{"formula": "wurtzite GaN", "sg": "P63mc", "case": "Mn on Ga's site next to S on N's site, charge +1, spin 2, about Cs symmetry, nucleus: Ga with 4 N at 1.93 to 1.96 Å, 2.95 Å from the atom with the most spin", "xc": "PBEsol on HSE06 geometries", "e²qQ/h for ⁶⁹Ga [MHz]": -7.00, "N↑ − N↓ in the atom's Voronoi cell [electrons]": 0.011}